Simulation summary

formula; system; method; remark; distance between the copper solute and its closest nickel neighbor [angstrom]; distance between the copper solute and its closest tantalum neighbor [angstrom]; distance between the copper solute and its closest aluminum neighbor [angstrom]; atoms-in-molecules (AIM) charge of the Cu solute atom [e]; Voronoi volume of the Cu solute [Å^3]
Cu replacing Al at the coincidence-site interface joining the (110) face of NiAl to the (110) face of body-centred cubic Ta; preferred site, one solute per 0.70 nm², interface cell of 2:3 surface cells, relative rotation 0°, strain applied to Ta 0.1% and 0.1%; r2SCAN meta-GGA; an idealized interface, with no sites tried inside the Ta; 2.46; 2.68; 2.81; -0.30; 13.0